Calculated properties

We ran r2SCAN+rVV10 on monoclinic C8H8O2 [P2_1/c, no. 14] and found that its formation energy is -0.26 eV per atom.
We ran r2SCAN with HSE06 band edges on Ni at the Mg position (NiMg) in tetragonal ordered Mg0.25Zn0.75Se [I-42m, no. 121] and found that its zero phonon line (hole capture at charge -1) is 2.07 eV, its relaxation energy (hole capture at charge -1) is 0.21 eV, its mean phonon energy (hole capture at charge -1) is 21 meV, its lower bound on the Huang Rhys factor (hole capture at charge -1) is 10.0, its classical barrier to nonradiative capture (hole capture at charge -1) is 4.18 eV and its emission peak if radiative (hole capture at charge -1) is 1.87 eV.
We ran DFT (r2SCAN) on orthorhombic CuO3Y(110) [Pnma, no. 62] (outermost layer half a layer of O, subsurface half a layer of O and Y, from the bulk band edges) and found that its electron affinity is 6.11 eV.
When a H interstitial (H_i) in orthorhombic calcium oxalate [Pmna, no. 53] is calculated with r2SCAN with HSE06 band edges, the zero phonon line (hole capture at charge 0) is 3.14 eV, the relaxation energy (hole capture at charge 0) is 1.20 eV, the mean phonon energy (hole capture at charge 0) is 148 meV, the lower bound on the Huang Rhys factor (hole capture at charge 0) is 8.1, the classical barrier to nonradiative capture (hole capture at charge 0) is 0.78 eV and the emission peak if radiative (hole capture at charge 0) is 1.93 eV.
We ran r2SCAN+rVV10 with HSE06 band edges on P on S's site in NbS3 [P21/c] (site 4e at 0.13 0.07 0.92) and found that its transition level above valence band (+1/0) is 0.52 eV, its transition level below conduction band (+1/0) is 0.58 eV, its transition level above valence band (0/-1) is 0.93 eV and its transition level below conduction band (0/-1) is 0.17 eV.
We ran r2SCAN+rVV10 with HSE06 band edges on H vacancy in C4H6N7NaO2 [P21/c] (site 4e at 0.49 0.59 0.25) and found that its unpaired electrons (charge +1) is 0.00, its unpaired electrons (charge 0) is 1 and its unpaired electrons (charge -1) is 0.00.
When the (103) surface of BaCu2As2 [I4/mmm] (ending in Cu over As) is calculated with DFT (r2SCAN), the work function is 3.43 eV.
We ran r2SCAN+U on orthorhombic AsCoHO5Sr(001) [P2_12_12_1, no. 19] (outermost layer CoH, subsurface 3 O) and found that its outer atoms move out from slab middle (H) is 1.38 Å and its outer atoms move out from slab middle (Co) is -0.45 Å.
When trigonal Br9Rb3Sb2(10-12) [P-3m1, no. 164] (outermost layer half a layer of Br, subsurface Sb) is calculated with r2SCAN+rVV10, the tensile surface stress averaged over directions is 0.0 N/m.
When the (114) surface of HgCd3Te4 [P-4m2] (ending in HgCd3Te4 over HgCd3Te4) is calculated with r2SCAN+rVV10, the tensile surface stress averaged over directions is 0.3 N/m.
We ran hybrid DFT (HSE06) on triclinic C16H26Cu2N4O12(010) [P-1, no. 2] (outermost layer H, subsurface O (out of HO), 2 H, HO (out of H2O), 4 H (out of 6 H), C, HO (out of H2O) and H, from the bulk band edges) and found that its electron affinity is 3.07 eV.
When a Ca-site vacancy (VCa) in rhombohedral B2CaO6Si [R-3, no. 148] (at the chemical potential limit most favorable to the defect) is calculated with r2SCAN with HSE06 band edges, the formation energy with Fermi level in mid gap is 0.95 eV.